Simulation summary

Compound	Space group	Case	Theory	Result
IrCo	Pmma	(001) slab, slab: large	r²SCAN	adsorption energy of H2O by r2SCAN -0.69 eV; adsorption energy of NH3 by r2SCAN -1.12 eV; adsorption energy of H2O less that of NH3 by r2SCAN 0.43 eV
MoB2	P63/mmc	slab: large	r²SCAN	adsorption energy of H2O by r2SCAN -0.78 eV; adsorption energy of H2O less that of NH3 by r2SCAN 0.49 eV
W2Si	I4/mcm	slab: large	r²SCAN	adsorption energy of H2O by r2SCAN -1.05 eV; adsorption energy of NH3 by r2SCAN -1.56 eV; adsorption energy of H2O less that of NH3 by r2SCAN 0.51 eV
IrMn3	P63/mmc	(0001) slab	r²SCAN	adsorption energy of H2O by r2SCAN -0.49 eV; adsorption energy of NH3 by r2SCAN -0.76 eV; adsorption energy of H2O less that of NH3 by r2SCAN 0.28 eV
Ni2N	P4/mmm	(110) surface	r²SCAN	adsorption energy of H2O by r2SCAN -0.61 eV; adsorption energy of NH3 by r2SCAN -1.00 eV; adsorption energy of H2O less that of NH3 by r2SCAN 0.40 eV
TiRu3O8	Immm	(010) surface	r²SCAN	adsorption energy of H2O by r2SCAN -1.28 eV; adsorption energy of NH3 by r2SCAN -1.82 eV; adsorption energy of H2O less that of NH3 by r2SCAN 0.55 eV
Pt56IrCo15	C2/m	(001) slab	r²SCAN	adsorption energy of H2O by r2SCAN -0.61 eV; adsorption energy of NH3 by r2SCAN -1.00 eV; adsorption energy of H2O less that of NH3 by r2SCAN 0.39 eV
Ni26IrPt4AuGe30BSb	Pm	(011) surface, slab: large	r²SCAN	adsorption energy of H2O by r2SCAN -0.41 eV; adsorption energy of NH3 by r2SCAN -1.18 eV; adsorption energy of H2O less that of NH3 by r2SCAN 0.77 eV
IrRhB2	C2/m	(001) slab, slab: large	r²SCAN	adsorption energy of H2O by r2SCAN -0.65 eV
Ni16Ge14BAs	Pm	(001) surface, slab: large	r²SCAN	adsorption energy of H2O by r2SCAN -0.55 eV; adsorption energy of NH3 by r2SCAN -0.95 eV; adsorption energy of H2O less that of NH3 by r2SCAN 0.40 eV
Au3Cu4PbO12	Im-3	(110) slab, slab: large	r²SCAN	adsorption energy of H2O by r2SCAN -0.80 eV; adsorption energy of NH3 by r2SCAN -2.06 eV; adsorption energy of H2O less that of NH3 by r2SCAN 1.26 eV
WTa	Cmmm	-	r²SCAN	adsorption energy of H2O by r2SCAN -0.73 eV; adsorption energy of NH3 by r2SCAN -1.06 eV; adsorption energy of H2O less that of NH3 by r2SCAN 0.33 eV